According to r²SCAN, Sc6Ni5Ru in Cmmm has a bulk elastic modulus of 122 GPa.
At the r²SCAN level, orthorhombic AuSc3N in Imma shows a lowest energy change on exchanging the positions of two dissimilar atoms of 5.33 eV.
At the r²SCAN level, trigonal PdK2C2 in P-3m1 shows a density ρ of 2.91 g/cm³, an energy above the convex hull of competing phases of -25 meV per atom and a cohesion energy of 4.27 eV atom⁻¹.
At the HSEsol level, Cu7In8SnTe16 in I-4 shows a calculated E_gap of 0.00 eV.